DFT results

formula, symmetry, case, functional, remark, result
zinc-blende ZnSe, F-43m, K on Zn's site, r²SCAN, -, number of unpaired electrons in the +1 charge state 0.0; number of unpaired electrons in the 0 charge state 1; number of unpaired electrons in the -1 charge state 0.0
alpha-Ga2O3, R-3c, Li on Ga's site, r²SCAN, the spin is unsure, number of unpaired electrons in the +2 charge state 2; number of unpaired electrons in the 0 charge state 0.0; number of unpaired electrons in the -1 charge state 1; number of unpaired electrons in the -2 charge state 0.0; μ_Li in the PAW sphere at defect charge state q = +2 0.01 μB
rhombohedral YOF, R-3m, As on O's site, r²SCAN, -, number of unpaired electrons in the +7 charge state 0.0; number of unpaired electrons in the +5 charge state 0.0; number of unpaired electrons in the +3 charge state 0.0; number of unpaired electrons in the +1 charge state 0.0; number of unpaired electrons in the 0 charge state 1; number of unpaired electrons in the -1 charge state 0.0
luzonite AlGa3As4, #215, "rhenium incorporated on the gallium sublattice, an ordered alloy", r²SCAN, the spin is unsure, number of unpaired electrons in the +2 charge state 2; number of unpaired electrons in the +1 charge state 1; number of unpaired electrons in the 0 charge state 0.0; number of unpaired electrons in the -1 charge state 1; μ_Re in the PAW sphere at defect charge state q = +2 1.45 μB; μ_Re in the PAW sphere at defect charge state q = +1 0.78 μB
HfSiO4, I41/amd, Mg on Si's site, r²SCAN, -, number of unpaired electrons in the -1 charge state 1; number of unpaired electrons in the -2 charge state 0.0
Aurivillius-phase SrBi2Ta2O9, Cmc21, Cu on Bi's site, r²SCAN, the spin is unsure, number of unpaired electrons in the +3 charge state 1; number of unpaired electrons in the 0 charge state 0.0; number of unpaired electrons in the -1 charge state 1; number of unpaired electrons in the -2 charge state 0.0; μ_Cu in the PAW sphere at defect charge state q = +3 0.00 μB; μ_Cu in the PAW sphere at defect charge state q = -1 0.63 μB
MgZnSe2, P-4m2, "Co on Zn's site, an ordered alloy", r²SCAN+rVV10, -, number of unpaired electrons in the +1 charge state 4; number of unpaired electrons in the 0 charge state 3; number of unpaired electrons in the -1 charge state 2; μ_Co in the PAW sphere at defect charge state q = +1 2.61 μB; μ_Co in the PAW sphere at defect charge state q = 0 2.46 μB; μ_Co in the PAW sphere at defect charge state q = -1 1.86 μB
magnesium aluminate spinel, #227, interstitial argon atom, r²SCAN, the spin is unsure; a lower state may be missing, number of unpaired electrons in the +2 charge state 0.0; number of unpaired electrons in the +1 charge state 1; number of unpaired electrons in the 0 charge state 0.0; μ_Ar in the PAW sphere at defect charge state q = +1 0.00 μB
AlGa3P4, #215, "interstitial cobalt atom, an ordered alloy", r²SCAN, a lower state may be missing, number of unpaired electrons in the +1 charge state 2; number of unpaired electrons in the 0 charge state 1; number of unpaired electrons in the -1 charge state 0.0; μ_Co in the PAW sphere at defect charge state q = +1 1.79 μB; μ_Co in the PAW sphere at defect charge state q = 0 1.12 μB
AlInP2, #115, interstitial iron atom, r²SCAN, a lower state may be missing, number of unpaired electrons in the +3 charge state 5; number of unpaired electrons in the +2 charge state 4; number of unpaired electrons in the +1 charge state 3; number of unpaired electrons in the 0 charge state 2; μ_Fe in the PAW sphere at defect charge state q = +3 3.35 μB; μ_Fe in the PAW sphere at defect charge state q = +2 3.09 μB
Al3GaP4, #215, "niobium incorporated on the aluminum sublattice, an ordered alloy", r²SCAN, the spin is unsure, number of unpaired electrons in the +2 charge state 0.0; number of unpaired electrons in the +1 charge state 1; number of unpaired electrons in the 0 charge state 2; μ_Nb in the PAW sphere at defect charge state q = +1 0.68 μB; μ_Nb in the PAW sphere at defect charge state q = 0 1.29 μB
Ge4SeS3, #2, "rhenium incorporated on the germanium sublattice, an ordered alloy, on the 2i site with 2 S + 1 Se neighbours at a mean 2.48 Å", r²SCAN+rVV10, the spin is unsure, number of unpaired electrons in the +1 charge state 2; number of unpaired electrons in the 0 charge state 1; number of unpaired electrons in the -1 charge state 0.0; μ_Re in the PAW sphere at defect charge state q = +1 1.40 μB; μ_Re in the PAW sphere at defect charge state q = 0 0.79 μB
Al7ScN8, #8, "niobium incorporated on the aluminum sublattice, an ordered alloy, on the 2a site with 4 N neighbours at a mean 1.91 Å", r²SCAN, the spin is unsure, number of unpaired electrons in the +2 charge state 0.0; number of unpaired electrons in the +1 charge state 1; number of unpaired electrons in the 0 charge state 2; number of unpaired electrons in the -1 charge state 1; number of unpaired electrons in the -2 charge state 0.0; μ_Nb in the PAW sphere at defect charge state q = +1 0.71 μB
Zn7MgSe8, #216, "ruthenium incorporated on the zinc sublattice, an ordered alloy, on the 4b site with 4 Se neighbours at a mean 2.47 Å", r²SCAN, the spin is unsure, number of unpaired electrons in the +2 charge state 0.0; number of unpaired electrons in the +1 charge state 1; number of unpaired electrons in the -1 charge state 3; μ_Ru in the PAW sphere at defect charge state q = +1 0.72 μB; μ_Ru in the PAW sphere at defect charge state q = -1 2.28 μB
HfZrO4, P-1, "interstitial Pd, an ordered alloy", r²SCAN, the spin is unsure; a lower state may be missing, number of unpaired electrons in the +3 charge state 1; number of unpaired electrons in the +2 charge state 0.0; number of unpaired electrons in the +1 charge state 1; number of unpaired electrons in the 0 charge state 0.0; number of unpaired electrons in the -2 charge state 0.0; number of unpaired electrons in the -3 charge state 1
Al3InAs4, #215, "lithium incorporated on the indium sublattice, an ordered alloy", r²SCAN, -, number of unpaired electrons in the -1 charge state 1; number of unpaired electrons in the -2 charge state 0.0; μ_Li in the PAW sphere at defect charge state q = -1 0.02 μB
YAG (Y3Al5O12), Ia-3d, Ce on Y's site, r²SCAN, the spin is unsure, number of unpaired electrons in the +1 charge state 0.0; number of unpaired electrons in the 0 charge state 1; number of unpaired electrons in the -1 charge state 2; μ_Ce in the PAW sphere at defect charge state q = 0 0.94 μB; μ_Ce in the PAW sphere at defect charge state q = -1 1.06 μB
inverse spinel zinc orthostannate, #91, tungsten incorporated on the tin sublattice, r²SCAN, the spin is unsure, number of unpaired electrons in the +2 charge state 0.0; number of unpaired electrons in the +1 charge state 1